First-principles data

When a substitutional Rh impurity at the Si site ($\mathrm{Rh_{Si}}$) in BeCdSi$_2$As$_4$ (I-4) is calculated with the study of a defect (r2SCAN, against HSE06's band edges), the defect's formation energy in mid-gap, under the growth that favours it is 1.98 eV.
When a Na interstitial ($\mathrm{Na_{i}}$) in calcium metagermanate perovskite (Pnma) is calculated with the study of a defect (r2SCAN, against HSE06's band edges), the defect's formation energy in mid-gap, under the growth that favours it is 3.54 eV and the interstitial's formation energy in mid-gap, from its element is 1.82 eV.
When a substitutional Ag impurity at the Zn site ($\mathrm{Ag_{Zn}}$) in cation-ordered wurtzite Zn$_3$WN$_4$ is calculated with the study of a defect (r2SCAN, against HSE06's band edges), the defect's formation energy in mid-gap, under the growth that favours it is 2.57 eV and the defect's formation energy in mid-gap on its cheapest site, under the growth that favours it is 2.57 eV.
We ran the study of a defect (r2SCAN+rVV10, against HSE06's band edges) on B on C's site in CO2 (Pa-3) and found that its defect's formation energy in mid-gap, under the growth that favours it is 3.29 eV.
When a substitutional As impurity at the Te site ($\mathrm{As_{Te}}$) in Mg$_2$CdZn$_2$Te$_5$ (I-4m2) is calculated with the study of a defect (r2SCAN+rVV10, against HSE06's band edges, with one trapped carrier's self-interaction removed), the defect's formation energy in mid-gap, under the growth that favours it is 0.27 eV and the defect's formation energy in mid-gap on its cheapest site, under the growth that favours it is 0.27 eV.
When a S interstitial ($\mathrm{S_{i}}$) in arsenopyrite-type iridium pernitride is calculated with the study of a defect (r2SCAN, against HSE06's band edges), the defect's formation energy in mid-gap, under the growth that favours it is 9.72 eV and the interstitial's formation energy in mid-gap, from its element is 8.88 eV.
When an Ag interstitial ($\mathrm{Ag_{i}}$) in Bi$_3$ScO$_6$ (R-3) is calculated with the study of a defect (r2SCAN, against HSE06's band edges), the defect's formation energy in mid-gap, under the growth that favours it is 2.05 eV and the interstitial's formation energy in mid-gap, from its element is 2.05 eV.
We ran the study of a defect (r2SCAN+rVV10, against HSE06's band edges, with one trapped carrier's self-interaction removed) on a substitutional Ag impurity at the Mg site ($\mathrm{Ag_{Mg}}$) in Mg$_5$Te$_4$Se (P3m1) and found that its defect's formation energy in mid-gap, under the growth that favours it is 0.30 eV.
We ran the study of a defect (r2SCAN, against HSE06's band edges) on a substitutional As atom ($\mathrm{As_{Si}}$) in open-framework silicon (Si24) and found that its defect's formation energy in mid-gap, under the growth that favours it is 0.33 eV.
We ran the study of a defect (r2SCAN, against HSE06's band edges) on interstitial Mn in In2Si2O7 (C2/m) and found that its defect's formation energy in mid-gap, under the growth that favours it is 0.15 eV and its interstitial's formation energy in mid-gap, from its element is -0.61 eV.
We ran the study of a defect (r2SCAN, against HSE06's band edges) on a Na interstitial ($\mathrm{Na_{i}}$) in ZrOSe (P2$_1$3) and found that its defect's formation energy in mid-gap, under the growth that favours it is 4.22 eV and its mid-gap cost of interstitial Na from its element is 2.49 eV.
We ran the study of a defect (r2SCAN, against HSE06's band edges) on a substitutional Fe impurity at the Ga site ($\mathrm{Fe_{Ga}}$) in Zn$_2$GaPN$_4$ (I-4) and found that its defect's formation energy in mid-gap, under the growth that favours it is 1.28 eV and its defect's formation energy in mid-gap on its cheapest site, under the growth that favours it is 1.28 eV.
We ran the study of a defect (r2SCAN+rVV10, against HSE06's band edges) on a H interstitial ($\mathrm{H_{i}}$) in Y$_2$CI$_2$ (P-3m1) and found that its defect's formation energy in mid-gap, under the growth that favours it is -0.08 eV.
When a substitutional In impurity at the Si site ($\mathrm{In_{Si}}$) in beta-silicon nitride (P6$_3$/m) is calculated with the study of a defect (r2SCAN, against HSE06's band edges, with one trapped carrier's self-interaction removed), the defect's formation energy in mid-gap, under the growth that favours it is 2.44 eV.
When As on Se's site in Ag2SiSe3 (Cmc21) is calculated with the study of a defect (r2SCAN+rVV10, against HSE06's band edges), the defect's formation energy in mid-gap, under the growth that favours it is 0.30 eV.
When a Mg interstitial ($\mathrm{Mg_{i}}$) in BaAl$_4$O$_7$ (Pnma) is calculated with the study of a defect (r2SCAN, against HSE06's band edges), the defect's formation energy in mid-gap, under the growth that favours it is -1.20 eV and the interstitial's formation energy in mid-gap, from its element is -1.86 eV.